Simulation summary

reaction Ni(Me-amd)2* + H* → Ni(Me-amd)* + HMe-amd* on Al/Ni-terminated NiAl(110), HMe-amd: N,N'-dimethylacetamidine, Me-amd: N,N'-dimethylacetamidinate / RPBE//rev-vdW-DF2 (remark: this method puts whole depositions too far uphill) / Δ<sub>r</sub>E for separately adsorbed species: 0.22 eV
melt-quenched amorphous InGaZnO<sub>4</sub> (quench rate 270 K/ps), O atom (bonded to 1 Ga and 3 Zn; to 1 Ga and 2 Zn without the defect; 3.05 Å from the defect) at interstitial H (charge +1; as a hydroxyl; nearest metals Zn at 2.3 Å, Zn at 2.4 Å, Ga at 2.5 Å, Ga at 2.8 Å and In at 3.2 Å) / HSE06 on r²SCAN geometries (remark: such values missed their lab check; a learned potential made the glass) / oxygen-17 quadrupolar coupling C_Q: -3.22 MHz
the reaction NH2NH* → NH2N* + H* on Mo(110) / RPBE//rev-vdW-DF2 / E<sub>a</sub> from the adsorbed reactant: 1.08 eV
bare amorphous HfO2, reaction Hf(NEtMe)4 → Hf(NEtMe)3* + NEtMe* (Hf(NEtMe)4 = tetrakis(ethylmethylamido)hafnium), 1.19 nm² cell / rev-vdW-DF2//r²SCAN+rVV10 (remark: r2SCAN+rVV10 missed its lab check on barriers; crowded by its periodic images; one patch of a glass that a learned potential made; the adsorbed molecule has a nearly broken bond) / activation barrier from the adsorbed state: 0.32 eV